Computed values

- pseudomorphic Hf on clean Ti-terminated TiN(111): r2SCAN+rVV10 (remark: this method missed its lab check on wetting; the slab's magnetism may be an artefact) film growth energy per atom for ML 1 with unstrained bulk metal as the reference (negative sign = wetting) -0.03 eV, film growth energy per atom for monolayer 2, referenced to the relaxed bulk metal 0.16 eV, film growth energy per atom for monolayer 3, referenced to the relaxed bulk metal 0.17 eV, change in surface energy on adding the first monolayer, relative to the bulk metal -0.07 J/m², binding energy per atom of the first monolayer relative to free atoms (positive = bound) 6.72 eV